First-principles data

## SrHfO$_3$ perovskite, film orientation (110), biaxial strain -2%, space group Pnma (No. 62)
DFT (PBEsol) results
remark: not checked against measurements
ω$_{min}$ of the optical phonons at Γ (20-atom cell, nonanalytic term excluded): 85 cm-1
maximum zone-center optical frequency ω$_{max}$ for the 20-atom cell excluding LO-TO splitting: 829 cm-1

## amorphous ternary oxide containing indium and zinc in a mole ratio of 1 to 2, O atom (bonded to 1 In and 2 Zn at 1.90 to 2.10 Å), defect-free, melt-quenched sample 1
HSE06 on r²SCAN geometries results
remark: such values missed their lab check; a learned potential made the glass
¹⁷O quadrupolar coupling constant C_Q: 3.72 MHz

## the reaction SiHN(CH3)2* → SiN(CH3)2* + H* on Si-terminated C54-TiSi2(111)
r²SCAN+rVV10//rev-vdW-DF2 results
remark: the same calculation in rev-vdW-DF2 missed its lab check
activation energy from the adsorbed reactant: 0.53 eV

## β-silicon nitride, O interstitial migration, path: the lowest for long-range travel along one line, charge 0
r2SCAN meta-GGA results
remark: not checked against measurements
E$_m$: 1.11 eV
migration volume ΔV$_m$ = ∂E$_m$/∂P: 2.0 Å3
dE_m/dε for in-plane biaxial strain, (001) plane (ε > 0 in tension): -29 meV/%
minimum strain derivative of the migration barrier over orientations, uniaxial stress along [100] (tensile strain positive): -36 meV/%
maximum strain derivative of the migration barrier over orientations, uniaxial stress along [100] (tensile strain positive): 41 meV/%

## isolated neutral F–Bi diatomic system, classical trajectories on the repulsive branch of the lowest potential curve found, F impinging on stationary Bi, laboratory impact energy
scalar-relativistic r²SCAN results
remark: not checked against measurements
nuclear stopping cross section at 109 eV: 59.3 eV Å²
nuclear stopping cross section at 327 eV: 109 eV Å²
nuclear stopping cross section at 1091 eV: 185 eV Å²
nuclear stopping cross section at 3273 eV: 271 eV Å²

## the gas-phase ion-pair formation e⁻ + AuCl(CNMe) → AuCl⁻ + CNMe⁺ + e⁻, CNMe: methyl isocyanide
CCSD(T)//ωB97X-D3(BJ) results
remark: not checked against measurements
0 K thermochemical limit for the reaction: 11.93 eV

## amorphous oxide with a metal composition of In:Ga:Zn = 4:1:1, O vacancy holding one H (charge 0; as H on metal; the missing O was bonded to 3 In and 1 Zn; nearest metals Zn at 1.6 Å, In at 2.1 Å, In at 2.2 Å, In at 3.6 Å and In at 3.6 Å)
r2SCAN meta-GGA results
remark: not checked against measurements; a learned potential made the glass; this form is never the stable one in HSE06
standard deviation σ of the entire In, Ga and H hyperfine pattern in ESR: 473.9 mT
standard deviation of the full EPR spectrum due to In, Ga and H hyperfine splittings excluding the largest-contributing nucleus: 50.3 mT
spin participation ratio (as a fraction of a cell of about 170 atoms): 0.040

## m-hafnium oxide, H–H complex (H$_{i}$–H$_{i}$), charge -1, spin 1/2, about Ci symmetry, nucleus: O with 4 Hf at 2.13 to 2.24 Å, 4.08 Å from the atom with the most spin, mean of 2 alike
DD-PBE0 on HSE06 geometries results
remark: this charge is never the stable one
a$_{iso}$(¹⁷O): -3.19 MHz
¹⁷O anisotropic HFCC A$_{aniso}$ (A∥ = A$_{iso}$ + 2A_aniso): -0.74 MHz
nuclear quadrupole coupling constant of ¹⁷O: -0.60 MHz
atomic spin population (Voronoi partitioning): 0.007 electrons

## gas-phase ion-pair formation e⁻ + ZnEt(OiPr) → ZnEt⁻ + OiPr⁺ (rearranged) + e⁻
ωB97M-V//ωB97X-D3(BJ) results
remark: not checked against measurements
0 K thermochemical limit for the reaction: 8.53 eV

## gaseous Si2H3, name: disilenyl radical
ωB97X-D3(BJ) results
interatomic distance d(Si-Si): 2.260 Å
shortest bond distance r(Si–H): 1.486 Å
greatest internuclear distance among the silicon–hydrogen bonds: 1.521 Å

## shorted capacitor of wurtzite Al0.67Sc0.33N (0001) on Pt(111) and under Ti-ended TiN(111), 8 cation planes thick, ordered alloy with zigzag chains of the rarer cation, fcc Pt and rock-salt TiN strained to fit the film, abrupt single-domain model, at the bottom electrode
TASK on r²SCAN+rVV10 geometries results
remark: the same calculation in r2SCAN+rVV10 missed its lab check; the top electrode is strained by up to 5.6%; includes any change in the interface's bonding
n-type Schottky barrier for P away from the electrode relative to P toward it: -0.37 eV

## the reaction cyclo[CH2CH2CH2CHCH]* → cyclo[CH2CH2CHCHCH]* + H* on Al/Rh-terminated RhAl(110)
rev-vdW-DF2 results
remark: not checked against measurements
reaction energy at infinite separation of the adsorbed species: 0.12 eV

## P21/c ZrO$_2$ with 6.25% of the cations replaced by Gd, charge-balanced by O vacancies at 1.56% site concentration, in-plane cell vectors of the polar phase's (111) plane scaled by +3% biaxial strain, own orientation of lowest energy, one special quasi-random Zr$_{30}$Gd$_2$O$_{63}$ cell
DFT-LDA results
remark: not checked against measurements
smallest of the three pseudocubic lattice parameters: 4.984 Å
intermediate axis length of the pseudocubic unit cell: 5.122 Å
long-axis lattice parameter of the pseudocubic cell: 5.331 Å

## amorphous ternary oxide containing indium and zinc in a mole ratio of 1 to 5, Zn atom (bonded to 4 O; 2.51 Å from the defect) at an O vacancy holding two H (charge 0; as two H on metals; the missing O was bonded to 3 In; nearest metals In at 2.0 Å, In at 2.3 Å, In at 2.8 Å, Zn at 3.5 Å and Zn at 3.6 Å)
LAK on r²SCAN geometries results
remark: such values missed their lab check; a learned potential made the glass
⁶⁷Zn NMR quadrupolar coupling parameter C_Q: 15.7 MHz

## AlCl3 adsorbed on chlorinated α-Al2O3(0001), with 5.1 terminal Cl and 5.1 bridging OH per nm², undissociated, 0.73 molecules/nm²
r²SCAN+rVV10 results
slab deformation energy: 0.72 eV
deformation energy of the adsorbate: 0.36 eV
ΔE$_{int}$ of the deformed adsorbate and slab: -1.82 eV
nonlocal dispersion contribution to the adsorption energy: -0.42 eV
ZPE change on adsorption: 0.03 eV
maximum adsorbate vibrational wavenumber (harmonic approximation): 600 cm-1

## gaseous c-C4F6, name: hexafluorocyclobutene
binary-encounter-Bethe (BEB) theory on Hartree-Fock orbitals with an ωB97M-V threshold results
remark: not checked against measurements
peak position of the electron-impact ionization cross section: 120 eV

## amorphous In-Ga-Zn oxide (In:Ga:Zn = 1:3:2), Ga atom (bonded to 4 O at 1.84 to 1.86 Å), defect-free, quenched sample 2
HSE06 on r²SCAN geometries results
remark: such values missed their lab check; a learned potential made the glass
⁷¹Ga quadrupolar coupling constant C_Q: 14.0 MHz

## tantalum hemicarbide in P$\bar{3}$m1, vacancy-mediated migration of W, replacing tantalum, with a tantalum-site vacancy as its partner
r2SCAN meta-GGA results
net atomic charge of W from Bader analysis, lowest-energy state: 0.51 e
magnetic moment of the tungsten atom in the minimum-energy configuration: 0.0 μB
defect relaxation volume in the ground state: -5.1 Å3
minimum W-C distance in the ground state: 2.10 Å

## low-density a-InGaZnO$_4$ (ρ = 4.75 g/cm³), In atom (neighbours O at 2.07, 2.08, 2.10, 2.17 and 2.24 Å; nearest metal Ga at 2.92 Å; 2.35 Å from the defect) at an O vacancy (charge +1; the missing O was bonded to 3 In; nearest metals In at 2.0 Å, In at 2.2 Å, In at 2.3 Å, Ga at 3.3 Å and Ga at 3.7 Å)
LAK on r²SCAN geometries results
remark: not checked against measurements; a learned potential made the glass; the isotropic part lacks core polarization; this form is never the stable one in HSE06
A$_{iso}$(¹¹⁵In): 213 MHz
smallest-magnitude eigenvalue of the In-115 hyperfine matrix: 204 MHz
intermediate-magnitude principal value of the ¹¹⁵In hyperfine tensor: 205 MHz
¹¹⁵In hyperfine interaction along the principal axis of strongest coupling: 230 MHz

## sublimation Zn2(C10H24N3O)2(Et)2(s) → Zn2(C10H24N3O)2(Et)2(g) (C10H24N3O has SMILES CN(C)CC([O-])(CN(C)C)CN(C)C), 1 formula unit per primitive cell of the P$\bar{1}$ molecular crystal
PBE0-D4//rev-vdW-DF2 results
remark: the same calculation in rev-vdW-DF2 missed its lab check on differences between like compounds
energy of sublimation in the static-lattice approximation: 140.4 kJ/mol
ΔH$_{sub}$(298 K): 137.4 kJ/mol
dispersion component (D4) of the static energy of sublimation: 161.9 kJ/mol

## gas-phase ion-pair formation e⁻ + AsMe2(SMe) → AsMe(SMe)⁺ + CH3⁻ + e⁻
CCSD(T)//ωB97X-D3(BJ) results
remark: not checked against measurements
0 K thermochemical limit for the reaction: 9.64 eV

## (Al, H) co-doped rutile TiO$_2$ (1 Ti-site Al and 1 interstitial H in 8 f.u.), lowest-energy config. found, fully strained (101) epi film on SnO$_2$, SG P1, ideal rutile a, b, c axes
PBEsol on r²SCAN+rVV10 geometries results
remark: this method missed its lab check; for one orientation of the dopants
high-frequency dielectric constant along a: 5.81
ion-clamped dielectric constant along b: 5.73
high-frequency dielectric constant along c: 7.20

## gas-phase reaction IrCp(CO)(CNMe) → IrCp(CNMe) + CO, CNMe: methyl isocyanide
a collision-limit estimate on PBE0-D3(BJ) results
remark: not checked against measurements; a ground state's spin is unsure
upper bound on log10(k∞/s⁻¹) at 200 °C: -14.1
upper bound on log10(k∞/s⁻¹) at 300 °C: -8.3
upper bound on log10(k∞/s⁻¹) at 400 °C: -4.3

## the reaction Al(CH3CH(CH2)CH3)I* → Al(CH3CH(CH2)CH3)* + I* on Al-terminated Al3Ti(110)
rev-vdW-DF2 results
remark: this method puts whole depositions too far uphill
reaction energy at infinite separation of the adsorbed species: 0.13 eV